Computed values

Calculations on Hf$_{4}$AlN$_{3}$ (P6$_{3}$/mmc) ((0001) biaxial strain, ε = +0.5%) with PET-MAD-S 1.6 (machine-learned potential) yield a volume per atom of 13.7 Å³/atom.

With rigid-ion Morse (force field), we obtain for CoZnO$_{2}$ (P-6m2) (remark: doubtful: it relaxed to a cell whose proportions differ from the given one's by over 8%) a volume per atom of 11.0 Å³/atom.